r²SCAN+rVV10 with HSE06 band edges gives P6₃/mmc Re(101̄0) on top of P2₁/c ZrO₂(110) (remark: this method failed a lab check: a barrier's change between two metals on one substrate) an electron barrier of 1.63 eV and a hole barrier of 3.58 eV.

r²SCAN+rVV10 with HSE06 band edges gives Pm3̄m LiTl(100) on top of P2₁/c ZrO₂(111̄) (remark: this method failed a lab check: a barrier's change between two metals on one substrate) an electron barrier of 0.593 eV and a hole barrier of 4.61 eV.

r²SCAN with HSE06 band edges predicts that Lu on InAlAs2(110) (remark: this method failed a lab check: a barrier's change between two contacts on one III–V crystal; this method failed a lab check: a barrier's change between two nitrides or other such compounds on Si or Ge) has an electron barrier of 0.292 eV and a hole barrier of 1.07 eV.

r²SCAN+rVV10 with HSE06 band edges predicts that Pm3̄m Ba₃SnO(110) on top of Imma Ca₃GeO(121) (remark: this method failed a lab check: a barrier's change between two metals on one substrate) has an electron barrier of 0.622 eV and a hole barrier of -0.0128 eV.

r²SCAN+rVV10 with HSE06 band edges gives P-3m1 Sc2C(10-10) on P63/mmc SrCuAs(11-20), fit 3 (remark: this method failed a lab check: a barrier's change between two metals on one substrate) an electron barrier of 0.447 eV and a hole barrier of 0.0776 eV.

r²SCAN+rVV10 with HSE06 band edges predicts that a Co(0001)/AlF₃(101̄0) stack has an electron barrier of 2.99 eV.

r²SCAN+rVV10 with HSE06 band edges predicts that Pm-3m FeNi3(100) on P42/nmc ZrO2(001) (remark: this method failed a lab check: a barrier's change between two metals on one substrate) has an electron barrier of 1.25 eV and a hole barrier of 4.44 eV.

r²SCAN+rVV10 with HSE06 band edges gives a Sc(0001)/CaF₂(110) stack an electron barrier of 2.00 eV.

r²SCAN+rVV10 with HSE06 band edges gives Pt(111) on BeAl2O4(100) (olivine structure) an electron barrier of 5.95 eV.

r²SCAN+rVV10 with HSE06 band edges gives Bi(0001) on ZnF2(110) (rutile structure) an electron barrier of 0.760 eV.

r²SCAN+rVV10 with HSE06 band edges gives Fm3̄m TaN(100) on top of Fm3̄m Xe(100) (remark: this method failed a lab check: a barrier's change between two metals on one substrate) an electron barrier of 1.42 eV and a hole barrier of 5.55 eV.

r²SCAN+rVV10 with HSE06 band edges predicts that Fm3̄m TiN(100) on top of I4̄2d MgSiAs₂(001) (remark: this method failed a lab check: a barrier's change between two metals on one substrate) has an electron barrier of 1.31 eV and a hole barrier of 0.451 eV.